crystal  symmetry  functional  first-step weight loss due to F2 release [%]
CaRhF7 (calcium rhodium fluoride)  Imma  r²SCAN  6.9
CuSnF7 (copper tin fluoride)  Imma  r²SCAN  6.0
K3CoF6  P-1  r²SCAN+U  6.5
K2Cu3F11 (potassium copper fluoride)  Immm  r²SCAN  3.2
AgMgF5  Imma  r²SCAN  2.9